According to LC-ωPBE-D3(BJ)/SMD//B3LYP-D4, Ta-O cleavage by aqueous HO2⁻ (O-O bond preserved) in a TaO(OH)2-OTaO(OH)2 cluster representing Ta2O5 (pathway with the entering group first bound to the metal, at 1 M etchant with 3 more explicit waters) (remark: this method missed its lab check; the change with temperature is unreliable; rough, as its top isn't a saddle; the metal has fewer neighbors than in many solids, so may react far more easily than its film; the metal may hold too few waters; ωB97M-V's barriers on metals are below measured ones; forms with a further bridge, which can be much lower, were left out) has a log10 of the pseudo-first-order Eyring rate constant per bond in s⁻¹ at 80 °C and 1 mol/L etchant of 3.7. According to r2SCAN (VASP), As solute atom at an Au lattice site, coherent TB on (111), in gold (Au) in No. 225 (remark: this method missed its lab check) has a change in fault energy per 1% of sites, estimated for a dilute random solid solution of -1.6 mJ/m². According to scalar-relativistic r2SCAN, an isolated pair of neutral Y and Rh atoms (lowest electronic state found, the interaction energy over the bare nuclei's repulsion) (remark: not checked against measurements) has a screening function at r = 0.3 Å of 0.124, a screening function at r = 0.35 Å of 0.0987, a screening function at r = 0.4 Å of 0.0800, a screening function at r = 0.45 Å of 0.0632, a screening function at r = 0.5 Å of 0.0506 and a screening function at r = 0.6 Å of 0.0341. According to r2SCAN+rVV10, a surface Mo atom (bonded to H and 10 Mo, and to C and Ru of the adsorbate; 0.1 Å above the adsorbate-free surface's top heavy atom) beside intact adsorbed (2,4-dimethylpentadienyl)(ethylcyclopentadienyl)ruthenium on bare Mo(110) (coverage 0.89 per nm²) (remark: partly dissociated, with a bond stretched by over 18%) has a d_Mo-H of 2.07 Å, a shortest Mo–Mo bond of 2.67 Å, a longest Mo–Mo bond of 3.18 Å, a Mo–C(ads) bond length of 2.41 Å and a Mo–Ru(ads) bond length of 2.99 Å. At the HSE06 + transition-state theory with r2SCAN prefactors level, missing oxygen atom in amorphous Ga-Zn oxide with an Ga-to-Zn atomic ratio of 5:1 (simulation cell of 174 atoms, sample ID 3) (remark: a learned potential made the glass; not checked against measurements; corrected for the glass's own relaxation) shows a lg(D / cm² s⁻¹) at 100 °C, Fermi level at EC, with trapping at charge 0 of -28.8, a lg(D / cm² s⁻¹) at 200 °C, Fermi level at EC, with trapping at charge 0 of -22.6, a lg(D / cm² s⁻¹) at 300 °C, Fermi level at EC, with trapping at charge 0 of -18.6 and a lg(D / cm² s⁻¹) at 400 °C, Fermi level at EC, with trapping at charge 0 of -15.8. According to r2SCAN-D4//ωB97X-D3(BJ), the dissociative attachment process e + ZrCl2Br → Cl⁻ + ZrClBr in the gas phase (remark: not checked against measurements) has a thermochemical threshold at 0 K of 1.71 eV. At the CCSD(T)//ωB97X-D3(BJ) level, the gas-phase dissociation SbEtCl2 → SbEtCl + Cl (remark: not checked against measurements) shows a bond dissociation energy (BDE) at 0 K of 3.46 eV. At the PBEsol on rescaled RPBE geometries level, one nitrogen atom captured by a single vacancy in nickel (Ni) in No. 225 (spin-polarized, FM order) (remark: not checked against measurements) shows a base-10 logarithm of the number of vacancies per host atom needed to bind half of the nitrogen atoms at 100 °C of -6.1, a base-10 logarithm of the number of vacancies per host atom needed to bind half of the nitrogen atoms at 400 °C of -3.7 and a base-10 logarithm of the number of vacancies per host atom needed to bind half of the nitrogen atoms at 800 °C of -2.6.